{"formula": "Co4Cr2P3", "sg": "P-6", "xc": "r2SCAN meta-GGA", "G-modulus [GPa]": 115, "Young's modulus E [GPa]": 288}
{"formula": "CsMnTe2", "sg": "I-4m2", "xc": "r2SCAN meta-GGA", "G-modulus [GPa]": 11, "Young's modulus E [GPa]": 28}